Simulation summary

## Y<sub>4</sub>Ni<sub>11</sub>In<sub>20</sub> (space group C2/m)
DFT (r2SCAN) results
modulus of elasticity in shear: 49 GPa
Young's modulus: 125 GPa

## V14Mo14O76Te (space group P1)
hybrid DFT (HSE06) results
theoretical smallest direct band-gap energy E<sub>g</sub>,dir: 1.74 eV
theoretical band gap including spin-orbit coupling: 1.74 eV